Simulation summary

- dissociation of adsorbed CH3O into adsorbed HCHO and H on the Co/Si-terminated CoSi(100) surface: r2SCAN+rVV10//rev-vdW-DF2 (remark: not checked against measurements; the energy of spin polarization is rev-vdW-DF2's; the slab's lower magnetic state isn't used) reaction energy (each species adsorbed separately) 0.50 eV
- 4H-SiC(0001) with bilayer-height steps and H termination away from the reaction site, reaction Cl* + H* → HCl(g) (recombinative desorption) at an atom of a step's edge and a top atom bonded to it (C-Cl and Si-H), 2.62 nm² simulation cell: rev-vdW-DF2//r2SCAN+rVV10 (remark: not checked against measurements; other bonds change too; the surface rearranged as it relaxed) reaction energy (to the separated products) 1.78 eV
- clean tungsten (110) surface, reaction MoCl5 → MoCl4* + Cl*, 1.13 nm² periodic slab model: rev-vdW-DF2//r2SCAN+rVV10 (remark: not checked against measurements) reaction energy (from the separated reactants to the adsorbed products) -6.29 eV
- clean (111) surface of copper, etch step Cl2(g) → 2 Cl (each on 3 Cu) (Cl2 breaking its Cl-Cl bond), in-plane supercell area: 0.88 nm2: RPBE//r2SCAN+rVV10 (remark: not checked against measurements) reaction energy (from the separated reactants to the product) -2.94 eV
- clean ruthenium (0001) surface, reaction Ru(dmbd)(CO)3 → Ru(dmbd)(CO)2* + CO* (Ru(dmbd)(CO)3 = tricarbonyl(2,3-dimethylbutadiene)ruthenium) at a full inhibitor layer of acetic acid (bound by AcOH → C2H3O2* + ½ H2; 7.6 per nm²), less one molecule per cell,, 1.57 nm² periodic slab model: optB88-vdW//r2SCAN+rVV10 (remark: not checked against measurements; a spectator ligand has slipped on or left its metal; the inhibitors move aside, over an unknown barrier) reaction energy (from the separated reactants to the adsorbed products) 1.17 eV
- the reaction SiHI* → SiI* + H* on Si-terminated C49-TiSi2(021) (axes a < c < b): r2SCAN+rVV10//rev-vdW-DF2 (remark: not checked against measurements) reaction energy (each species adsorbed separately) -0.50 eV
- stepped silicon (001)-(2×1) surface, rebonded SB edge structure, all other surface sites capped by H, reaction GaCl3(g) → GaCl2* + Cl* (dissociative adsorption) at two neighbouring rebonded atoms at a step's foot (bare Si and bare Si), 4.73 nm² simulation cell: RPBE//r2SCAN+rVV10 (remark: not checked against measurements) reaction energy (from the separated reactants to the product) -2.36 eV
- the reaction cyclo[CH(SiI3)CHCHCHCH]* → (Cp)* + SiI3* on Si-terminated IrSi(011) (axes b < a < c): optB88-vdW//rev-vdW-DF2 (remark: not checked against measurements) reaction energy (each species adsorbed separately) -0.96 eV
- conversion of SiHN(C(CH3)(NCH(CH3)2))(CH(CH3)2) adsorbed on Co(0001) into surface-bound SiN(C(CH3)(NCH(CH3)2))(CH(CH3)2) and one hydrogen adatom: RPBE//rev-vdW-DF2 (remark: not checked against measurements) reaction energy (each species adsorbed separately) -0.36 eV
- hydroxylated (-111) surface of monoclinic ZrO2, with 4.5 bridging OH groups per nm², reaction O-H* + hexyne → O-(hexyne·H)* (hexyne = 3-hexyne), 1.33 nm² periodic slab model: HSE06-D3(BJ)//r2SCAN+rVV10 (remark: not checked against measurements) reaction energy (from the separated reactants to the adsorbed products, with the surface annealed) -1.45 eV
- bare WC(0001), ending in W, reaction Ru(EtCp)2 → C14H17Ru* + H* (by C-H scission; Ru(EtCp)2 = bis(ethylcyclopentadienyl)ruthenium), 0.88 nm² periodic slab model: rev-vdW-DF2//r2SCAN+rVV10 (remark: not checked against measurements) reaction energy (from the separated reactants to the adsorbed products) -3.48 eV
- reaction HfN* → Hf* + N* on Hf/N-terminated HfN(100): optB88-vdW//rev-vdW-DF2 (remark: this method puts whole depositions too far uphill; the program warned about an electronic state) reaction energy (each species adsorbed separately) 2.98 eV
- the reaction AlHF2* → AlF2* + H* on Al-terminated Al3Ta(110): r2SCAN+rVV10//rev-vdW-DF2 (remark: this method puts whole depositions too far uphill) reaction energy (each species adsorbed separately) 0.80 eV
- loss of one O atom from adsorbed CH3O to the surface, forming CH3* and O*, on Al-terminated Al3Ti(110): rev-vdW-DF2 (remark: not checked against measurements) reaction energy (each species adsorbed separately) -1.06 eV
- bare TiN(100), reaction MoCl5 → MoCl4* + Cl* at a full inhibitor layer of aniline (bound by aniline → C6H6N* + ½ H2; 4.5 per nm²), less one molecule per cell,, 1.78 nm² cell: optB88-vdW//r2SCAN+rVV10 (remark: not checked against measurements) reaction energy (from the separated reactants to the adsorbed products) -4.19 eV
- the reaction Al(CH3CH(CH2)CH3)(EtCp)* → Al(CH3CH(CH2)CH3)* + (EtCp)* on Al/Co-terminated CoAl(110): r2SCAN+rVV10//rev-vdW-DF2 (remark: this method puts whole depositions too far uphill; the program warned about an electronic state; the slab's lower magnetic state isn't used) reaction energy (each species adsorbed separately) 0.15 eV
- decomposition of surface-bound SiHF to surface-bound SiF and hydrogen adatom on Ir(211): r2SCAN+rVV10//rev-vdW-DF2 (remark: not checked against measurements) reaction energy (each species adsorbed separately) -1.93 eV
- the reaction CNH* → NH* + C* on Al/Sc-terminated Al3Sc(111): RPBE//rev-vdW-DF2 (remark: not checked against measurements; an adsorbed atom has sunk below the surface) reaction energy (each species adsorbed separately) -1.66 eV
- Cu2O(100) with 5.6×10¹⁴ cm⁻² bridging OH (copper native oxide model), reaction O-H* + HfCpCl3 → O-Hf(C5H5)Cl2* + HCl (HfCpCl3 = trichloro(cyclopentadienyl)hafnium), 1.43 nm² periodic slab model: HSE06-D3(BJ)//r2SCAN+rVV10 (remark: not checked against measurements) reaction energy (from the separated reactants to the adsorbed products) -1.06 eV, reaction energy (from the separated reactants to the separated products) -0.86 eV, desorption energy of the gaseous product 0.20 eV
- H-terminated Si(001)-(2×1) except at the reaction site, reaction Br* + H* → HBr(g) (recombinative desorption) at facing atoms of two dimer rows (Ge-Br and Ge-H), 2.36 nm² simulation cell: r2SCAN+rVV10 (remark: not checked against measurements; a state with two lone dangling bonds may have a lower, spin-polarized form) reaction energy (to the separated products) 2.63 eV
- elementary step Al(CH3CH(CH2)CH3)(Cp)* → Al(CH3CH(CH2)CH3)* + (Cp)* on the mixed Al/Ni termination of NiAl(110): optB88-vdW//rev-vdW-DF2 (remark: this method puts whole depositions too far uphill) reaction energy (each species adsorbed separately) 0.07 eV
- dissociation of adsorbed CH3CHCH into adsorbed CH2CHCH and H on the Al/Rh-terminated RhAl(110) surface: rev-vdW-DF2 (remark: not checked against measurements) reaction energy (each species adsorbed separately) 0.27 eV
- dissociation of adsorbed CH3NH into adsorbed CH2NH and H on the Si/Ti-terminated Ti5Si3(0001) surface: r2SCAN+rVV10//rev-vdW-DF2 (remark: not checked against measurements; run without spin, with rev-vdW-DF2's change with spin added; the program warned about an electronic state) reaction energy (each species adsorbed separately) -1.01 eV
- SiOCN glass (H atomic fraction 11%, model stoichiometry Si40O40N18C10H14), reaction Si-C + H2O → Si-OH + H-C of one molecule with one Si-C bond, 3-bond average, typical sites: PBE0-D3(BJ) on r2SCAN+rVV10 geometries (remark: the same calculation in r2SCAN+rVV10 missed its lab check on reaction energies; the glass is a bond-switching model) reaction energy (from the free gas and the empty glass, negative if favourable) -0.10 eV